Simulation summary

r2SCAN+U shifted to the HSE06 gap run on CrTa2O5N [P2_1] finished: RI at 589 nm (along a) = 2.42, n (E ∥ b, λ = 589 nm) = 2.50, refractive index nc at 589 nm = 2.53
r2SCAN+U shifted to the HSE06 gap run on Ba5Cr3O13 [P2_1] finished: n(589 nm) at 26° from the a axis = 1.69, n (E ∥ b, λ = 589 nm) = 1.91, n(589 nm) at 56° from c = 1.99
r2SCAN shifted to the HSE06 gap with spin–orbit coupling run on Sr2CaPbS4 [P2/m] finished: RI at 589 nm (along a) = 2.53, refractive index along c* at a wavelength of 589 nm = 2.56, n (E ∥ b, λ = 589 nm) = 2.57
r2SCAN shifted to the HSE06 gap run on Li4PTe [P-1] finished: refractive index at 589 nm for light polarized at 25° to b = 2.54, n(589 nm) at 43° from c = 2.57, n(589 nm) at 8° from the a axis = 3.24
r2SCAN+rVV10 shifted to the HSE06 gap run on Li2BaGeTe4 [I-42m] finished: RI at 589 nm (polarization ⊥ c) = 2.99, refractive index nc at 589 nm = 2.89
r2SCAN shifted to the HSE06 gap run on BiCdS2Cl [Pnma] finished: RI at 589 nm (along a) = 2.79, n (E ∥ b, λ = 589 nm) = 3.11, refractive index nc at 589 nm = 2.89
r2SCAN+U shifted to the HSE06 gap run on RbFeCr2O8 [Pnma] finished: RI at 589 nm (along a) = 2.24, n (E ∥ b, λ = 589 nm) = 2.28, refractive index nc at 589 nm = 2.26
r2SCAN+rVV10 shifted to the HSE06 gap run on NaIBr [C2/m] finished: n (E ∥ b, λ = 589 nm) = 1.75, n(589 nm) at 22° from c = 1.77, n(589 nm) at 16° from the a axis = 2.89